Simulation summary

Calculations on the vacancy-carbon pair (V(As)–C(As)) in GaAs (gallium(III) arsenide) (charge -1, spin 1/2, about C1 symmetry, nucleus: As with 4 Ga at 2.44 to 2.49 Å, 2.49 Å from the atom with the most spin) with DD-PBE0 on HSE06 geometries (remark: this charge is never the stable one; the isotropic part lacks core polarization) yield a ⁷⁵As isotropic hfcc of 112 MHz and a ⁷⁵As anisotropic hyperfine constant b (A∥ = a + 2b) of 15.5 MHz.